Calculated properties

r2SCAN+rVV10 gives tetragonal GaAlBi2 [I-42d] a magnetic moment per atom of 0.00 μ_B/atom.

r2SCAN+rVV10 predicts that orthorhombic InTe3 [Cmcm] has a magnetic moment per atom of 0.00 μ_B/atom.

r2SCAN+rVV10 gives monoclinic Pb4MgSeS4 [C2/m] a magnetic moment per atom of 0.00 μ_B/atom.

DFT (r2SCAN) predicts that orthorhombic TiVSi4 [F222] has a magnetic moment per atom of 0.00 μ_B/atom.

DFT (r2SCAN) gives α-manganese monotelluride [P63/mmc] a magnetic moment per atom of 0.00 μ_B/atom.

r2SCAN0 predicts that monoclinic Ca5Hg7O12 [C2/c] has a magnetic moment per atom of 0.00 μ_B/atom.

r2SCAN+rVV10 predicts that tetragonal Hg2AsF6 [I4/mmm] has a magnetic moment per atom of 0.00 μ_B/atom.

r2SCAN+U predicts that monoclinic NaNi2O4 [P21/m] (remark: the magnetic order is undecided) has a magnetic moment per atom of 0.14 μ_B/atom.

DFT (r2SCAN) gives Tl2O [Fd-3m] a magnetic moment per atom of 0.00 μ_B/atom.

DFT (r2SCAN) gives trigonal PdPtGa2 [P-3m1] a magnetic moment per atom of 0.00 μ_B/atom.

DFT (r2SCAN) predicts that Hf4V3C3Cl8 [P-3m1] has a magnetic moment per atom of 0.00 μ_B/atom.

DFT (r2SCAN) gives cubic ZrNiBi [F-43m] a magnetic moment per atom of 0.00 μ_B/atom.

DFT (r2SCAN) gives cubic TaNbRe2 [Fm-3m] a magnetic moment per atom of 0.00 μ_B/atom.

DFT (r2SCAN) predicts that monoclinic Ca2YCu2Si2S [P21/m] has a magnetic moment per atom of 0.00 μ_B/atom.

r2SCAN+rVV10 gives orthorhombic Li3TaMo2Os2Ir4 [Immm] a magnetic moment per atom of 0.00 μ_B/atom.

r2SCAN+rVV10 predicts that tetragonal La2BiTe3 [P-4m2] has a magnetic moment per atom of 0.00 μ_B/atom.

r2SCANh gives tetragonal ZnGaAlSiAs4 [I-4] a magnetic moment per atom of 0.00 μ_B/atom.

DFT (r2SCAN) predicts that cubic Li3HTe [Pm-3m] has a magnetic moment per atom of 0.00 μ_B/atom.

r2SCAN+rVV10 predicts that orthorhombic CsIn2SbAs [Pnma] has a magnetic moment per atom of 0.00 μ_B/atom.

DFT (r2SCAN) gives Y2Hf2N3 [C2/m] a magnetic moment per atom of 0.00 μ_B/atom.

r2SCAN+rVV10 gives cubic Na2PdSn [F-43m] a magnetic moment per atom of 0.00 μ_B/atom.

hybrid DFT (HSE06) predicts that LaYN2 [R-3m] has a magnetic moment per atom of 0.00 μ_B/atom.

HSEsol predicts that CsLuHgTe3 [Cmcm] has a magnetic moment per atom of 0.00 μ_B/atom.

DFT (r2SCAN) gives tetragonal ZrWGe [P4/nmm] a magnetic moment per atom of 0.00 μ_B/atom.

r2SCAN+rVV10 gives Ti5NbSb2 [P-4m2] a magnetic moment per atom of 0.55 μ_B/atom.

DFT (r2SCAN) gives monoclinic LiBe2AlS4 [P21/c] a magnetic moment per atom of 0.00 μ_B/atom.

vdW-DF-cx predicts that Si2Te3 [R-3m] has a magnetic moment per atom of 0.00 μ_B/atom.

r2SCAN+rVV10 predicts that trigonal BaMgZnP2 [P3m1] has a magnetic moment per atom of 0.00 μ_B/atom.

DFT (r2SCAN) predicts that rhombohedral Ru3RhSb9Te3 [R3] has a magnetic moment per atom of 0.00 μ_B/atom.

DFT (r2SCAN) gives orthorhombic Pd5Al3 [Pbam] a magnetic moment per atom of 0.00 μ_B/atom.

DFT (r2SCAN) predicts that tetragonal Sc3VO [P4/mmm] has a magnetic moment per atom of 0.00 μ_B/atom.

hybrid DFT (HSE06) predicts that BaRh2SnO6 [Cmcm] has a magnetic moment per atom of 0.00 μ_B/atom.